Computed values

Compound  Symmetry  System  Theory  Average bond length from Ni to its 14 closest atoms [Å]
Ti₄Cu₃Ni₃ intermetallic  Cmme  (2,2) superlattice  DFT (PBEsol)  2.728